r²SCAN predicts that Ni₂Se (Cmcm) (-1% [001] uniaxial strain) has a N(E) within ~0.2 eV of E_F of 1.037 states/eV per atom.